Simulation summary

PBE0-D3(BJ)//ωB97X-D3(BJ) gives the gas-phase ion-pair formation e⁻ + BiPh → Bi⁺ + Ph⁻ + e⁻ (remark: not checked against measurements; an atom's spin-orbit lowering may be too small) a thermochemical threshold at 0 K of 8.73 eV.
r2SCAN on HSE06 geometries gives Al on Si's site in α-quartz SiO2 in P3221 (charge 0, spin 1/2, about C1 symmetry, nucleus: O with 1 Si at 1.60 Å and 1 Al at 1.71 Å, 2.67 Å from the atom with the most spin) (remark: HSE06, which gave the structure, may spread the hole too far) an atomic spin population (Voronoi partitioning) of 0.167 electrons.
rev-vdW-DF2//r2SCAN+rVV10 gives the reaction 1/2 Br2(g) → Br(surface) on Br-covered Cu(110) at a coverage of 1.4 Br atoms/nm², starting from the clean surface (0.72 nm² cell) (remark: r2SCAN+rVV10 missed its lab check) a ΔEr averaged over coverage from 0 to this value of -2.01 eV.
HSE06 ΔSCF predicts that an O atom (bonded to 1 Si at 1.63 Å and 2 Hf at 2.08 to 2.22 Å; 4.7 Å from the defect's centre; 1.0 Å into the amorphous HfO2 from the interface) at an O vacancy (charge -2; 3.1 Å into the amorphous SiO2 from the interface) in a stack of a-HfO2/a-SiO2 stack (remark: atoms' shifts narrowly missed their lab check; one small model of the interface) has an O 1s chemical shift relative to the same atom in the absence of the defect of -0.68 eV.